Simulation summary

When BaTa2F11 (space group Ibam, #72) is calculated with r2SCAN, the current spin polarisation P is 100 %.